Calculated properties

PBEsol run on Si: silicon with 3 B added and 2 Si removed, in charge state −1, structure 8c7cc3 finished: energy difference ΔE with respect to the starting configuration = -0.83 eV
PBEsol run on HfO2: monoclinic HfO2 with 1 Ti added, and 1 Hf and 1 O removed, structure 3d77a7 finished: energy difference ΔE with respect to the starting configuration = -0.42 eV